Calculated properties

We ran HSE06-D3(BJ)//r²SCAN+rVV10 on the reaction Si(SiH3)4(g) → Si(SiH3)3* + SiH3* (dissociative adsorption; Si(SiH3)3 goes to the Ge adatom and SiH3 to the Ge rest atom) at an adatom and the nearest rest atom (bare Ge and bare Ge) on unpassivated Ge(111)-2×2 surface with germanium adatoms (1.66 nm² cell) (remark: not checked against measurements) and found that its reactant adsorption energy (negative if bound) is -0.89 eV and its E(product) − E(separated reactants) is -1.97 eV.

When the reaction O-H* + Sn(OMe)4 → O-Sn(OMe)3* + MeOH (first ligand exchange) on hydroxylated bixbyite In<sub>2</sub>O<sub>3</sub>(111) with 3.4 bridging OH/nm² (1.78 nm² cell) is calculated with rev-vdW-DF2//r²SCAN+rVV10 (remark: not checked against measurements), the reactant adsorption energy (negative if bound) is -2.74 eV, the E(separated products) − E(separated reactants) is -1.20 eV, the reaction energy for the lowest-energy site found, between separated reactants and separated products is -1.45 eV, the reaction energy from separated reactants to adsorbed products, before desorption is -1.95 eV and the energy of desorption of the gaseous product is 0.75 eV.

When the reaction O-H* + SnEt4 → O-SnEt3* + C2H6 (first ligand exchange) on hydroxylated α-cristobalite SiO<sub>2</sub>(101) (single silanols, 4.9 OH/nm²) (1.63 nm² cell) is calculated with HSE06-D3(BJ)//r²SCAN+rVV10 with a ωB97M-V cluster correction (remark: not checked against measurements), the E<sub>ads</sub> before reaction (negative = bound) is -0.75 eV, the net energy change from isolated reactants to isolated products is -1.50 eV, the reaction energy from isolated reactants to adsorbed products (before desorption) is -1.82 eV and the volatile by-product desorption energy is 0.32 eV.

We ran HSE06-D3(BJ)//r²SCAN+rVV10 on the reaction Sb(CH3)3(g) → Sb(CH3)2* + CH3* (dissociative adsorption; Sb(CH3)2 goes to the P atom and CH3 to the In atom) at two bonded surface atoms (bare In and bare P) on clean InP(110) surface (1.47 nm² cell) (remark: not checked against measurements) and found that its E<sub>ads</sub> before reaction (negative = bound) is -1.36 eV and its E(product) − E(separated reactants) is -1.54 eV.

We ran r²SCAN+rVV10 on the ligand transfer Cl* + Zn(C2H5)2 → C2H5* + ZnCl(C2H5), which hands C2H5 to a top La atom (originally bonded to 8 Cl) on (10-10) LaCl<sub>3</sub> (1.96 nm² cell) (remark: not checked against measurements) and found that its reactant adsorption energy before reaction (negative means binding) is -0.90 eV, its energy of reaction between the separated reactants and the separated products is 1.00 eV, its reaction energy from the separated reactants to the adsorbed products, before desorption is 0.00 eV and its ΔE<sub>des</sub> of the gaseous product is 1.00 eV.

When the reaction GaCl3(g) + H* → GaCl2* + HCl(g) (exchange with a surface group; the two bonds swap partners) at a surface Sn atom next to Ge on H-passivated Ge(001)-(2×1) (2.56 nm² cell) is calculated with rev-vdW-DF2//r²SCAN+rVV10 (remark: not checked against measurements), the reactant adsorption energy (negative if bound) is -0.81 eV, the E(separated products) − E(separated reactants) is -0.19 eV, the reaction energy from separated reactants to adsorbed products, before desorption is -0.45 eV and the energy of desorption of the gaseous product is 0.26 eV.

When the reaction N-ZrCl(NH2)2* + NH3 → N-Zr(NH2)3* + HCl (co-reactant's ligand exchange; following N-H* + ZrCl4 → N-ZrCl3* + HCl and then N-ZrCl3* + NH3 → N-ZrCl2(NH2)* + HCl and then N-ZrCl2(NH2)* + NH3 → N-ZrCl(NH2)2* + HCl; the grafted Zr is bonded to one N and three NH2 of the surface) on β-Si<sub>3</sub>N<sub>4</sub>(0001) with respective NH<sub>2</sub> and NH surface densities of 6.0 and 6.0 nm⁻² (1.50 nm² cell) is calculated with HSE06-D3(BJ)//r²SCAN+rVV10 (remark: not checked against measurements), the E<sub>ads</sub> before reaction (negative = bound) is -0.49 eV, the net energy change from isolated reactants to isolated products is 1.74 eV, the net energy change from isolated reactants to isolated products at the most favorable site examined is 1.68 eV, the reaction energy from isolated reactants to adsorbed products (before desorption) is -0.21 eV and the volatile by-product desorption energy is 1.94 eV.

We ran RPBE//r²SCAN+rVV10 on the etch step (*Si)2(*SiH)Si(NH2) + HBr(g) → (*Si)2(*SiH)SiBr + NH3(g) (HBr replacing NH2) on (2×1)-reconstructed Si(100) surface with one NH<sub>2</sub>/H pair on every dimer and all NH<sub>2</sub> on the same side of the row (1.18 nm² cell) (remark: not checked against measurements; a proton is already shared or passed in the adsorbed state) and found that its E<sub>ads</sub> of the reactant (negative if bound) is -0.50 eV.

When the reaction O-H* + Y(MeCp)3 → O-Y(MeCp)2* + MeCpH (first ligand exchange) on hydroxylated α-Al2O3(0001), with 15.3 bridging OH per nm² (1.37 nm² cell) is calculated with HSE06-D3(BJ)//r²SCAN+rVV10 (remark: not checked against measurements; a ligand has slipped in that state), the E<sub>ads</sub> before reaction (negative = bound) is -1.29 eV.

When the reaction OH* + HCOOH → O2CH* + H2O (surface group's replacement) on amorphous InGaZnO4 with 6.9 OH per nm² (1.16 nm² cell) is calculated with rev-vdW-DF2//r²SCAN+rVV10 (remark: not checked against measurements; a more strongly bound state lies off this path; one patch of a glass that a learned potential made; the gas binds more strongly elsewhere, from where a barrier would be higher), the E<sub>ads</sub> before reaction (negative = bound) is -0.95 eV.

When the ligand transfer O* + COCl2 → O-COCl* + Cl*, which hands Cl to a top Hf atom (originally bonded to 6 O) on bare m-HfO<sub>2</sub>(-111) surface (1.31 nm² cell) is calculated with rev-vdW-DF2//r²SCAN+rVV10 (remark: not checked against measurements), the reactant adsorption energy before reaction (negative means binding) is -0.72 eV, the energy of the product relative to the separated reactants is -2.49 eV and the ΔE (separated reactants → product, best site) is -2.68 eV.

When the reaction PH3(g) → PH2* + H* (dissociative adsorption; PH2 goes to the Ga atom and H to the Bi atom) at two bonded surface atoms (bare Ga and bare Bi) on clean GaAs(110) surface (1.35 nm² cell) is calculated with r²SCAN+rVV10 (remark: not checked against measurements), the reactant adsorption energy (negative if bound) is -0.81 eV and the E(product) − E(separated reactants) is 0.09 eV.

We ran r²SCAN+rVV10 on the reaction N-H* + SiH(NMe2)3 → N-SiH(NMe2)2* + HNMe2 (first ligand exchange) on TiN(111), with a full layer of NH in the places of the next N (0.93 nm² cell) (remark: not checked against measurements) and found that its reactant adsorption energy (negative if bound) is -0.68 eV, its E(separated products) − E(separated reactants) is -0.44 eV, its reaction energy from separated reactants to adsorbed products, before desorption is -0.98 eV and its energy of desorption of the gaseous product is 0.55 eV.

When the reaction MoCl5 → MoCl4* + Cl* (dissociative adsorption) on Ir(111) surface, no adsorbates or surface termination groups (1.02 nm² cell) is calculated with RPBE//r²SCAN+rVV10 (remark: not checked against measurements), the reactant adsorption energy (negative if bound) is -1.26 eV, the E(product) − E(separated reactants) is -1.38 eV and the ΔE<sub>rxn</sub> from the separated reactants to the product, at the most favourable site found is -1.45 eV.

When the etch step CF4(g) → CF3 (on 2 Ru) + F (on 1 Al and 1 Ru) (CF4 breaking its C-F bond) on clean RuAl(110) (1.00 nm² cell) is calculated with rev-vdW-DF2//r²SCAN+rVV10 (remark: not checked against measurements; its electronic state is in doubt; r2SCAN+rVV10's magnetism here may be an artefact), the reactant adsorption energy before reaction (negative means binding) is -0.14 eV and the energy of the product relative to the separated reactants is -1.18 eV.

When the reaction W(CO)6 → W(CO)5* + CO* (dissociative adsorption) on Au(111) surface, no adsorbates or surface termination groups (1.16 nm² cell) is calculated with rev-vdW-DF2//r²SCAN+rVV10 (remark: not checked against measurements), the reactant adsorption energy (negative if bound) is -0.31 eV, the E(product) − E(separated reactants) is -0.33 eV and the ΔE<sub>rxn</sub> from the separated reactants to the product, at the most favourable site found is -0.42 eV.

We ran r²SCAN+rVV10 on the ligand transfer F* + GaCl3 → Cl* + GaFCl2, which hands Cl to a top Mg atom (originally bonded to 5 F) on (110) MgF<sub>2</sub> (1.58 nm² cell) (remark: not checked against measurements) and found that its reactant adsorption energy before reaction (negative means binding) is -1.84 eV.

When the ligand transfer F* + Zn(acac)2 → acac* + ZnF(acac), which hands acac to a top La atom (originally bonded to 9 F) on (0001) LaF<sub>3</sub> (1.33 nm² cell) is calculated with HSE06-D3(BJ)//r²SCAN+rVV10 (remark: not checked against measurements), the reactant adsorption energy before reaction (negative means binding) is -2.04 eV, the energy of reaction between the separated reactants and the separated products is 0.68 eV, the reaction energy from the separated reactants to the adsorbed products, before desorption is -1.24 eV, the ΔE<sub>des</sub> of the gaseous product is 1.91 eV and the ΔE (separated reactants → separated products, most stable surface structure found) is 0.39 eV.

When the etch step (*Si)2SiCl2 + HCl(g) → (*Si)SiCl3 + *SiH (HCl breaking the Si-Si back bond; once the site has reacted with 1 HCl) on (2×1)-reconstructed Si<sub>0.5</sub>Ge<sub>0.5</sub>(100) surface with each dimer atom terminated by one chlorine atom (at the Si that starts bonded to Cl at 2.06, Cl at 2.07, Si at 2.36 and Si at 2.38 Å, whose 2.38 Å bond breaks, 1.22 nm² cell) is calculated with r²SCAN+rVV10 (remark: not checked against measurements; includes the strain of a crowded layer; one random arrangement of the alloy), the E<sub>ads</sub> of the reactant (negative if bound) is -0.18 eV and the reaction energy ΔE at the best site identified (product minus isolated reactants) is -0.75 eV.

We ran RPBE//r²SCAN+rVV10 on the reaction Ga(CH3)3(g) → Ga(CH3)2* + CH3* (dissociative adsorption; Ga(CH3)2 goes to the As atom and CH3 to the Ga atom) at two bonded surface atoms (bare Ga and bare As) on clean GaAs(110) (1.35 nm² cell) (remark: not checked against measurements) and found that its reactant adsorption energy (negative if bound) is 0.22 eV.

We ran RPBE//r²SCAN+rVV10 on the reaction BH3(g) → BH2* + H* (dissociative adsorption) at the two atoms of one dimer (bare C and bare C) on otherwise H-covered diamond(001)-2×1 (1.01 nm² cell) (remark: not checked against measurements) and found that its reactant adsorption energy (negative if bound) is 0.03 eV and its E(product) − E(separated reactants) is -2.99 eV.

We ran rev-vdW-DF2//r²SCAN+rVV10 on the reaction C3H8(g) → CH(CH3)2* + H* (dissociative adsorption; CH(CH3)2 goes to the In adatom and H to the In rest atom) at an adatom and the nearest rest atom (bare In and bare In) on 2×2 In adatom structure of clean InN(0001) (1.30 nm² cell) (remark: not checked against measurements; its electronic state is in doubt; the path was followed in a higher electronic state; the surface has already gained unpaired spins) and found that its reactant adsorption energy (negative if bound) is -0.33 eV.

When the ligand transfer F* + BCl3 → Cl* + BFCl2, which hands Cl to a top Al atom (originally bonded to 5 F) on α-AlF<sub>3</sub>(11-20) (1.39 nm² cell) is calculated with HSE06-D3(BJ)//r²SCAN+rVV10 (remark: not checked against measurements), the reactant adsorption energy before reaction (negative means binding) is -1.20 eV, the energy of reaction between the separated reactants and the separated products is -0.36 eV, the reaction energy from the separated reactants to the adsorbed products, before desorption is -0.93 eV and the ΔE<sub>des</sub> of the gaseous product is 0.57 eV.

When the reaction PH3(g) + Cl* → PH2* + HCl(g) (exchange with a surface group; the molecule's H atom bonds to the surface group's Cl atom, and the rest of the molecule stays on the surface) at a surface In atom on otherwise clean InAs(110) surface (a neighbouring As bears H, 1.57 nm² cell) is calculated with r²SCAN+rVV10 (remark: not checked against measurements), the reactant adsorption energy (negative if bound) is -0.91 eV and the E(separated products) − E(separated reactants) is 1.02 eV.